With rev-vdW-DF2, we obtain for the band of the antisymmetric Si-N stretch of NH2 bonded to two Si (one mode per cell) at the reacting site before the step N-MoCl4* + NH3 → N-MoCl3(NH2)* + HCl (earlier: MoCl5 binds at N-H and loses Cl as HCl; one surface proton had also moved) on β-Si3N4(0001) with 6.0 NH2/nm² and 6.0 NH/nm² (supercell cross-section 1.5 nm²) (remark: not checked against measurements; less sure, as it couples to atoms that were held) an infrared intensity per cell for polarization perpendicular to the surface of 0.4 km/mol. Calculations on the band of the O-H stretch of OH bonded to Si (one mode per cell) at the reacting site before the step Sn-O-H* + HfCl4 → Sn-O-HfCl3* + HCl (earlier: SnCl4 binds at O-H and loses Cl as HCl, then H2O replaces the grafted group's Cl with OH, releasing HCl (three times)) on α-cristobalite SiO2(101) slab bearing 4.9 single silanols (≡Si-OH) per square nanometer of surface (supercell cross-section 1.6 nm²) with r2SCAN+rVV10 (remark: not checked against measurements) yield an infrared intensity per cell for polarization perpendicular to the surface of 6.6 km/mol. With DFT-PBEsol, we obtain for the band of the Si-Si stretch of SiH2 bonded to Cl and Si (mixed with the motion of the slab's own bonds; one mode per cell) at the reacting site after the step SiH2Cl2(g) → SiH2Cl* + Cl* (at two neighbouring top atoms (bare Si and bare Si)) on Si(111) covered with hydrogen except at the reacting site (supercell cross-section 1.2 nm²) (remark: not checked against measurements; the product may have lower forms; less sure, as it couples to atoms that were held) an infrared intensity per cell for polarization perpendicular to the surface of 0.4 km/mol. Calculations on the band of the antisymmetric Ru-O stretch of O bonded to In and three Ru (2 modes per cell) at the reacting site after the step InMe3 → InMe2* + Me* on Ru(0001) with a (2×2) O adlayer at quarter-monolayer coverage in hcp hollows (supercell cross-section 1.0 nm²) with r2SCAN+rVV10 (remark: not checked against measurements; the product may have lower forms) yield an infrared intensity per cell for polarization perpendicular to the surface of 0.2 km/mol. With rev-vdW-DF2, we obtain for the band of the bend of OH bonded to Hf (one mode per cell) at the reacting site before the step O-H* + RuCp2 → O-Ru(C5H5)* + CpH on hydroxylated (-111) surface of monoclinic HfO2 with 2.3 terminal OH/nm² and 2.3 bridging OH/nm² (supercell cross-section 1.3 nm²) (remark: not checked against measurements) an infrared intensity per cell for polarization perpendicular to the surface of 17 km/mol. With r2SCAN+rVV10, we obtain for the band of the Si-Cl stretch of Cl bonded to Si (mixed with the symmetric Mo-Si stretch of Si bonded to Cl and three Mo; one mode per cell) at the reacting site after the step SiH2Cl2 → SiH2Cl* + Cl* on clean (110) surface of molybdenum (supercell cross-section 1.1 nm²) (remark: not checked against measurements; the product may have lower forms) an infrared intensity per cell for polarization perpendicular to the surface of 79 km/mol. Calculations on the band of the bend of OH bonded to Ga and W (the lower in wavenumber of 2 such; one mode per cell) at the reacting site before the step O-WF5* + H2O → O-WF4(OH)* + HF (earlier: WF6 binds at O-H and loses F as HF) on a-InGaZnO4 (6.9 OH/nm²) (supercell cross-section 1.2 nm²) with rev-vdW-DF2 (remark: not checked against measurements; one small patch, and a learned potential made the glass) yield an infrared intensity per cell for polarization perpendicular to the surface of 60 km/mol. With rev-vdW-DF2, we obtain for the band of the scissor of CH2 bonded to C and Ir (mixed with the antisymmetric deformation of CH3 bonded to Pt; one mode per cell) at the reacting site after the step Pt(MeCp)Me3 → C9H15Pt* + H* (Pt(MeCp)Me3 dissociates at a C-H bond of the ring's methyl) on Ir(111) covered by a quarter monolayer of fcc-hollow O in a (2×2) structure (supercell cross-section 1.0 nm²) (remark: not checked against measurements; the product may have lower forms) an infrared intensity per cell for polarization perpendicular to the surface of 2.5 km/mol. With DFT-PBEsol, we obtain for the band of the O-C stretch of CH3 bonded to O (one mode per cell) at the reacting site before the step OMe* → O* + CH3* (earlier: OMe is adsorbed alone) on bare Rh(111) (1.0 nm² cell) (remark: not checked against measurements) an infrared intensity per cell for polarization perpendicular to the surface of 46 km/mol. Calculations on the band of the bend of CH bonded to two C and Cu (mixed with the C-C stretch of CH bonded to two C and Cu; the 4th highest in wavenumber of 8 such; 2 modes per cell) at the reacting site after the step RuCp2 → Ru(C5H5)* + C5H5* on bare Cu(111) (0.9 nm² cell) with rev-vdW-DF2 (remark: not checked against measurements; the product may have lower forms) yield an infrared intensity per cell for polarization perpendicular to the surface of 0.2 km/mol.